Simulation summary

crystal, case, functional, remark, Bader charge of Ru (ground state) [e], "Bader charge of Ru (with the core hole, counting its charge) [e]"
bare Ru(0001) slab, "surface Ru atom (bonded to H and 9 Ru, and to P of the adsorbate; 0.1 Å above the adsorbate-free surface's top heavy atom; one of 3 alike) beside reacted PH3 (split into P (on Ru) and 3 × H (on Ru)), coverage = 0.99/nm2", r²SCAN on r²SCAN+rVV10 geometries, other products may be lower, 0.03, -0.29